Computed values

* CaPt3P (P4mm): DFT-HSE06 stiffness matrix element C33 270.3 GPa, stiffness matrix element C44 60.28 GPa, Poisson's ratio (Voigt–Reuss–Hill average) 0.323, longitudinal acoustic velocity (polycrystalline average) 4.327 km s⁻¹, v_t (polycrystal) 2.215 km s⁻¹, θ_D^el 285.0 K
* ordered CuSn0.5Ge0.5Te2 (#121): DFT-r2SCAN (remark: without LO-TO splitting) highest optical phonon frequency at Γ 176 cm^-1